According to PET-OMat-S (machine-learned potential), Cs<sub>3</sub>CuF<sub>6</sub> (space group P-1) (at p = 4 GPa) has a lowest zone-center optical phonon frequency (negative if imaginary) of 43.65 1/cm.

According to DFT (PBEsol), CsLiCdO2 (space group P3m1) has an average electron effective mass of 0.28 mₑ.

At the HSE06 hybrid DFT level, ordered PbS<sub>0.4</sub>Se<sub>0.6</sub> (space group I4/mmm) shows an E<sub>f</sub> of -0.59 eV atom⁻¹.

At the DFT (PBEsol) level, InGa4Sb5 (space group I-4) shows a Hill shear modulus of 28.15 GPa, a Young's modulus (Voigt–Reuss–Hill average) of 70.93 GPa, a single-crystal elastic constant C11 of 81.23 GPa, a single-crystal elastic constant C12 of 30.20 GPa, a single-crystal elastic constant C13 of 36.09 GPa and a single-crystal elastic constant C33 of 75.86 GPa.

At the HSE06 hybrid DFT level, Ag<sub>2</sub>GaSScSe<sub>3</sub> (space group P1) shows a calculated bandgap of 2.51 eV.

At the r2SCAN meta-GGA level, Fe<sub>3</sub>ScTa<sub>2</sub> (space group P4/mmm) shows a magnetization M of 0.21 μ_B/atom.

At the rVV10 level, ordered Ti<sub>0.75</sub>Zr<sub>0.25</sub>C (space group P-6m2) shows an E<sub>f</sub> of -0.69 eV atom⁻¹.

According to AM05, VPt3 (space group Fmmm) has a calculated bandgap of 0.00 eV.

At the r2SCAN meta-GGA level, LaTiNiAs2 (space group I-4m2) shows a density ρ of 6.727 g cm⁻³, an average nearest-neighbour interatomic distance of 2.623 Å, a lattice constant a of 3.921 Å, a cell parameter along the c axis of 12.70 Å and an avg. NN distance at the La site (8 neighbors) of 3.238 Å.

According to DFT (PBEsol), Ni2B (space group P63/mmc) (on the lattice of Pt2B) (remark: without LO-TO splitting) has a highest phonon wavenumber at q = 0 (without LO–TO splitting) of 459 1/cm.

At the DFT-LDA level, Mo<sub>3</sub>S<sub>4</sub>Te<sub>4</sub>Ti (space group P3m1) (-1% uniaxial strain parallel to [11-20]) shows a calculated bandgap of 0.00 eV.

According to r2SCAN+rVV10, MgMnC2O6 (space group R-3) (-0.5% biaxial strain in the (10-10) plane) has a calculated bandgap of 3.57 eV.

According to HSE06 hybrid DFT, Br<sub>3</sub>CsSn (space group R-3c) has an E<sub>f</sub> of -1.35 eV atom⁻¹.

According to HSE06+BSE, InO<sub>4</sub>P (space group I-4) has an E<sub>B</sub> of the lowest-lying direct exciton of 1.620 eV, a lowest bright exciton energy of 4.316 eV and a refractive index at 589 nm including excitonic effects of 1.633. Experiment gives InO4P (orthorhombic, Cmcm) a refractive index of 1.608 (least principal value).

At the DFT (PBEsol) level, CaO<sub>8</sub>W<sub>2</sub>Zn (space group I-4) shows an E<sub>f</sub> of -2.25 eV atom⁻¹.

At the PET-OMAD-S+D3(BJ) (machine-learned potential) level, Al6As5Sb (space group C222) shows a lowest zone-center optical phonon frequency (negative if imaginary) of 70.11 1/cm, a κ<sub>l</sub>,avg (300 K) of 34.03 W/m·K and a κ<sub>l</sub>,avg (300 K, no isotope scattering) of 34.33 W/m·K.